gaseous SnHEt3, name: triethylhydridotin; binary-encounter-Bethe (BEB) theory on Hartree-Fock orbitals with an ωB97M-V threshold (remark: not checked against measurements); total ionisation cross section σ$_{ion}$ for 10 eV electrons: 0.336 Å²; total ionisation cross section σ$_{ion}$ for 12 eV electrons: 1.23 Å²; total ionisation cross section σ$_{ion}$ for 15 eV electrons: 3.21 Å²; total ionisation cross section σ$_{ion}$ for 20 eV electrons: 8.13 Å²; total ionisation cross section σ$_{ion}$ for 30 eV electrons: 15.1 Å²; total ionisation cross section σ$_{ion}$ for 50 eV electrons: 20.5 Å²
gaseous SnCl(NH2)3, name: triamidochlorotin; binary-encounter-Bethe (BEB) theory on Hartree-Fock orbitals with an ωB97M-V threshold (remark: not checked against measurements); total ionisation cross section σ$_{ion}$ for 10 eV electrons: 0.00297 Å²; total ionisation cross section σ$_{ion}$ for 12 eV electrons: 0.547 Å²; total ionisation cross section σ$_{ion}$ for 15 eV electrons: 2.05 Å²; total ionisation cross section σ$_{ion}$ for 20 eV electrons: 5.14 Å²; total ionisation cross section σ$_{ion}$ for 30 eV electrons: 9.59 Å²; total ionisation cross section σ$_{ion}$ for 50 eV electrons: 13.3 Å²
gaseous SnH(OH)2, name: hydridodihydroxotin; binary-encounter-Bethe (BEB) theory on Hartree-Fock orbitals with an ωB97M-V threshold (remark: not checked against measurements); total ionisation cross section σ$_{ion}$ for 10 eV electrons: 0.158 Å²; total ionisation cross section σ$_{ion}$ for 12 eV electrons: 0.387 Å²; total ionisation cross section σ$_{ion}$ for 15 eV electrons: 1.03 Å²; total ionisation cross section σ$_{ion}$ for 20 eV electrons: 2.60 Å²; total ionisation cross section σ$_{ion}$ for 30 eV electrons: 4.96 Å²; total ionisation cross section σ$_{ion}$ for 50 eV electrons: 6.91 Å²
gaseous ZnCpMe, name: (cyclopentadienyl)(methyl)zinc; binary-encounter-Bethe (BEB) theory on Hartree-Fock orbitals with an ωB97M-V threshold (remark: not checked against measurements); total ionisation cross section σ$_{ion}$ for 10 eV electrons: 0.521 Å²; total ionisation cross section σ$_{ion}$ for 12 eV electrons: 1.47 Å²; total ionisation cross section σ$_{ion}$ for 15 eV electrons: 2.93 Å²; total ionisation cross section σ$_{ion}$ for 20 eV electrons: 6.25 Å²; total ionisation cross section σ$_{ion}$ for 30 eV electrons: 11.2 Å²; total ionisation cross section σ$_{ion}$ for 50 eV electrons: 15.3 Å²
gaseous InClBr, name: bromochloroindium; binary-encounter-Bethe (BEB) theory on Hartree-Fock orbitals with an ωB97M-V threshold (remark: not checked against measurements); total ionisation cross section σ$_{ion}$ for 10 eV electrons: 0.121 Å²; total ionisation cross section σ$_{ion}$ for 12 eV electrons: 0.481 Å²; total ionisation cross section σ$_{ion}$ for 15 eV electrons: 2.23 Å²; total ionisation cross section σ$_{ion}$ for 20 eV electrons: 5.03 Å²; total ionisation cross section σ$_{ion}$ for 30 eV electrons: 8.17 Å²; total ionisation cross section σ$_{ion}$ for 50 eV electrons: 10.6 Å²
gaseous NHSiMe3, name: trimethylsilylaminyl radical; binary-encounter-Bethe (BEB) theory on Hartree-Fock orbitals with an ωB97M-V threshold (remark: not checked against measurements); total ionisation cross section σ$_{ion}$ for 10 eV electrons: 0.0206 Å²; total ionisation cross section σ$_{ion}$ for 12 eV electrons: 0.200 Å²; total ionisation cross section σ$_{ion}$ for 15 eV electrons: 1.15 Å²; total ionisation cross section σ$_{ion}$ for 20 eV electrons: 4.33 Å²; total ionisation cross section σ$_{ion}$ for 30 eV electrons: 8.93 Å²; total ionisation cross section σ$_{ion}$ for 50 eV electrons: 12.8 Å²
gaseous NiPr2, name: diisopropylaminyl radical; binary-encounter-Bethe (BEB) theory on Hartree-Fock orbitals with an ωB97M-V threshold (remark: not checked against measurements); total ionisation cross section σ$_{ion}$ for 10 eV electrons: 0.106 Å²; total ionisation cross section σ$_{ion}$ for 12 eV electrons: 0.334 Å²; total ionisation cross section σ$_{ion}$ for 15 eV electrons: 1.43 Å²; total ionisation cross section σ$_{ion}$ for 20 eV electrons: 5.17 Å²; total ionisation cross section σ$_{ion}$ for 30 eV electrons: 11.1 Å²; total ionisation cross section σ$_{ion}$ for 50 eV electrons: 16.2 Å²
gaseous GeMe3(iPr), name: isopropyltrimethylgermane; binary-encounter-Bethe (BEB) theory on Hartree-Fock orbitals with an ωB97M-V threshold (remark: not checked against measurements); total ionisation cross section σ$_{ion}$ for 10 eV electrons: 0.127 Å²; total ionisation cross section σ$_{ion}$ for 12 eV electrons: 0.689 Å²; total ionisation cross section σ$_{ion}$ for 15 eV electrons: 2.27 Å²; total ionisation cross section σ$_{ion}$ for 20 eV electrons: 7.04 Å²; total ionisation cross section σ$_{ion}$ for 30 eV electrons: 13.9 Å²; total ionisation cross section σ$_{ion}$ for 50 eV electrons: 19.4 Å²
gaseous ZnEt(nBu), name: butyl(ethyl)zinc; binary-encounter-Bethe (BEB) theory on Hartree-Fock orbitals with an ωB97M-V threshold (remark: not checked against measurements); total ionisation cross section σ$_{ion}$ for 10 eV electrons: 0.265 Å²; total ionisation cross section σ$_{ion}$ for 12 eV electrons: 0.755 Å²; total ionisation cross section σ$_{ion}$ for 15 eV electrons: 2.51 Å²; total ionisation cross section σ$_{ion}$ for 20 eV electrons: 6.75 Å²; total ionisation cross section σ$_{ion}$ for 30 eV electrons: 12.9 Å²; total ionisation cross section σ$_{ion}$ for 50 eV electrons: 18.1 Å²
gaseous SiCl(NMe2)3, name: chlorotris(dimethylamino)silane; binary-encounter-Bethe (BEB) theory on Hartree-Fock orbitals with an ωB97M-V threshold (remark: not checked against measurements); total ionisation cross section σ$_{ion}$ for 10 eV electrons: 0.591 Å²; total ionisation cross section σ$_{ion}$ for 12 eV electrons: 1.51 Å²; total ionisation cross section σ$_{ion}$ for 15 eV electrons: 3.74 Å²; total ionisation cross section σ$_{ion}$ for 20 eV electrons: 9.75 Å²; total ionisation cross section σ$_{ion}$ for 30 eV electrons: 19.0 Å²; total ionisation cross section σ$_{ion}$ for 50 eV electrons: 27.0 Å²
gaseous CoS, name: cobalt monosulfide; binary-encounter-Bethe (BEB) theory on Hartree-Fock orbitals with an ωB97M-V threshold (remark: not checked against measurements; Hartree-Fock's electronic state may differ from DFT's); total ionisation cross section σ$_{ion}$ for 10 eV electrons: 0.250 Å²; total ionisation cross section σ$_{ion}$ for 12 eV electrons: 0.830 Å²; total ionisation cross section σ$_{ion}$ for 15 eV electrons: 2.02 Å²; total ionisation cross section σ$_{ion}$ for 20 eV electrons: 3.54 Å²; total ionisation cross section σ$_{ion}$ for 30 eV electrons: 5.38 Å²; total ionisation cross section σ$_{ion}$ for 50 eV electrons: 6.63 Å²
gaseous LaH(OMe)2, name: hydridodimethoxolanthanum; binary-encounter-Bethe (BEB) theory on Hartree-Fock orbitals with an ωB97M-V threshold (remark: not checked against measurements; Hartree-Fock's electronic state may differ from DFT's); total ionisation cross section σ$_{ion}$ for 10 eV electrons: 0.522 Å²; total ionisation cross section σ$_{ion}$ for 12 eV electrons: 1.35 Å²; total ionisation cross section σ$_{ion}$ for 15 eV electrons: 2.96 Å²; total ionisation cross section σ$_{ion}$ for 20 eV electrons: 5.94 Å²; total ionisation cross section σ$_{ion}$ for 30 eV electrons: 10.1 Å²; total ionisation cross section σ$_{ion}$ for 50 eV electrons: 13.8 Å²